Calculations on trigonal GeSi5 (P3m1, #156) (uniaxial [11-20] strain of -1.2%) with PET-MAD-S 1.6 (machine-learned potential) yield a volume of 20.5 Å³/atom.